DFT results

Cs2PNO6 (Pm) by WC => conduction-band effective mass 1.11 m0
Cd2ZnCl6 (C2/m), -0.8% biaxial strain in the (010) plane by PBE+D3(BJ) => conduction-band effective mass 0.37 m0
Sr2HfTiO6 (Pmm2), (010) biaxial strain, ε∥ = +3%, ε⊥ = 0 by PBEsol => conduction-band effective mass 0.89 m0
AlTaC2 (P63mc) by LDA => conduction-band effective mass 0.43 m0
Sn2CSiO8 (C2), +3% equibiaxial strain in (100) by mBJ => conduction-band effective mass 0.85 m0
Ga4TeSe3 (P3m1), +1% biaxial strain in the (0001) plane by r2SCAN+rVV10 => conduction-band effective mass 0.10 m0
CdZnS2 (P3m1), uniaxial [1-100] strain of -0.75% by PBE => conduction-band effective mass 0.14 m0
YScInN3 (P3m1) by PBEsol => conduction-band effective mass 0.47 m0